Calculated properties

compound	symmetry	theory	remark	E_form [eV per atom]
GeNb2Ni2Si	P4mm, tetragonal	r2SCAN	-	-0.61
S6SrTa2	P-31m, trigonal	optB86b-vdW	-	-1.32
Al2MoPt	P4/mmm, tetragonal	SevenNet-l3i5 (machine-learned potential)	-	-0.54
Cl4F2Rb2Sn	C2/m, monoclinic	r2SCAN	-	-2.15
BeNaP	P-6m2, hexagonal	HSE06	doubtful: it includes the strain energy of another functional's geometry	-0.51
Ga3InSb4	P3m1, trigonal	r2SCAN	-	-0.20
Ba2AuN	R-3m	LDA	-	-0.64
Mo4C2SiGe	P-6m2	HSE06	-	-0.10